[harmonic transition-state theory on rev-vdW-DF2] surface reaction RhH(CO)4_ads → Rh(CO)4_ads + H_ads on Rh(111) with 7.9 × 10¹⁴ cm⁻² of preadsorbed O, 1.01 nm² cell (remark: this method missed its lab check on clean surfaces' barriers; a ligand is bound by another atom than usual; the layer rearranges into a higher form than its reference, and a lower one may exist; an adsorbed state may be short-lived; it may split as it lands; the search may have missed a lower arrangement of the layer; the saddle is mainly another motion than the bond's breaking; may be too fast, as any rise to the separated fragments isn't counted): log10 of the forward rate constant in s⁻¹ at 200 °C = 12.8, log10 of the forward rate constant in s⁻¹ at 300 °C = 13.1, log10 of the forward rate constant in s⁻¹ at 400 °C = 13.1
[harmonic transition-state theory on RPBE//rev-vdW-DF2] surface reaction MoO2Cl2_ads → MoO2Cl_ads + Cl_ads on Mo(110) with 10.7 × 10¹⁴ cm⁻² of preadsorbed O, 1.12 nm² cell (remark: the layer rearranges into a higher form than its reference, and a lower one may exist; an adsorbed state may be short-lived; it may split as it lands; the layer has a lower arrangement that the search missed; the saddle has no imaginary mode on a rigid slab; DFT didn't follow the whole path; may be too fast, as any rise to the separated fragments isn't counted): log10 of the forward rate constant in s⁻¹ at 200 °C = 12.0, log10 of the forward rate constant in s⁻¹ at 300 °C = 12.0, log10 of the forward rate constant in s⁻¹ at 400 °C = 12.1
[harmonic transition-state theory on optB88-vdW//rev-vdW-DF2] reaction Ru(hfac)2(CO)2* → Ru(hfac)2(CO)* + CO* on Ru(0001) precovered with 3.8 CO per nm², 1.59 nm² cell, hfac: hexafluoroacetylacetonate (remark: the same calculation in rev-vdW-DF2 missed its lab check on clean surfaces' barriers; may be too fast, as any rise to the separated fragments isn't counted): log10 of the forward rate constant in s⁻¹ at 200 °C = 11.7, log10 of the forward rate constant in s⁻¹ at 300 °C = 11.9, log10 of the forward rate constant in s⁻¹ at 400 °C = 12.1
[harmonic transition-state theory on rev-vdW-DF2] reaction Ir(EtCp)(cod)* + O* → Ir(EtCp)* + cyclo[CH(O)CH2CH2CHCHCH2CH2CH]* on Ir(100), cod: 1,5-cyclooctadiene (remark: this method missed its lab check on barriers; the path may rise further; only an estimate, as no saddle converged): log10 of the forward rate coefficient in s⁻¹ per surface site at 200 °C, for unit coverages of the reactants = 4.4, log10 of the forward rate coefficient in s⁻¹ per surface site at 300 °C, for unit coverages of the reactants = 5.7, log10 of the forward rate coefficient in s⁻¹ per surface site at 400 °C, for unit coverages of the reactants = 6.7, log10 of the reverse rate constant in s⁻¹ at 300 °C, per site at unit coverages = -19.4
[harmonic transition-state theory on r²SCAN+rVV10//rev-vdW-DF2] the reaction Ni(dmap)2* → Ni(CH3N(CH3)CH2C(CH3)O)(dmap)* + H* on Ni/Si-terminated NiSi(111) precovered with 1.3 dmap per nm², 1.54 nm² cell, dmap: 1-dimethylamino-2-propoxide (remark: the same calculation in rev-vdW-DF2 missed its lab check on clean surfaces' barriers; the barrier may be far too high, as the path may not begin at the reactant's lowest pose; may be too fast, as any rise to the separated fragments isn't counted): log10 of the forward rate constant in s⁻¹ at 200 °C = -6.5, log10 of the forward rate constant in s⁻¹ at 300 °C = -2.6, log10 of the forward rate constant in s⁻¹ at 400 °C = 0.0, log₁₀ of the reaction probability per gas-surface collision at 300 °C, without blocking by the layer = 0.0
[harmonic transition-state theory on RPBE//rev-vdW-DF2] surface reaction CHCHCC* → C2H2* + C2* on η2 CuAl(001) (Al/Cu termination, b < c < a setting): log10 of the forward rate constant in s⁻¹ at 200 °C = -1.3, log10 of the forward rate constant in s⁻¹ at 300 °C = 1.1, log10 of the forward rate constant in s⁻¹ at 400 °C = 2.8, log10 of the reverse rate constant in s⁻¹ at 300 °C, per site at unit coverages = 5.0
[harmonic transition-state theory on optB88-vdW//rev-vdW-DF2] CH2C(O)CHC(O)O* + O* → CHC(O)CHC(O)O* + OH* on Pt(111) (remark: the same calculation in rev-vdW-DF2 missed its lab check on barriers): log10 of the forward rate coefficient in s⁻¹ per surface site at 200 °C, for unit coverages of the reactants = -2.7, log10 of the forward rate coefficient in s⁻¹ per surface site at 300 °C, for unit coverages of the reactants = 0.0, log10 of the forward rate coefficient in s⁻¹ per surface site at 400 °C, for unit coverages of the reactants = 2.0, log10 of the reverse rate constant in s⁻¹ at 300 °C, per site at unit coverages = 3.0
[harmonic transition-state theory on r²SCAN+rVV10//rev-vdW-DF2] the reaction RuCl2(CO)3* + H* → RuCl(CO)3* + HCl* on Al/Ru-terminated RuAl(110) (remark: the same calculation in rev-vdW-DF2 missed its lab check on barriers; the barrier may be too low, as DFT didn't follow the whole path; the saddle is mainly another motion than the bond's breaking; the slab's lower magnetic state isn't used): log10 of the forward rate coefficient in s⁻¹ per surface site at 200 °C, for unit coverages of the reactants = -4.8, log10 of the forward rate coefficient in s⁻¹ per surface site at 300 °C, for unit coverages of the reactants = -1.4, log10 of the forward rate coefficient in s⁻¹ per surface site at 400 °C, for unit coverages of the reactants = 0.9, log10 of the reverse rate constant in s⁻¹ at 300 °C, per site at unit coverages = 6.9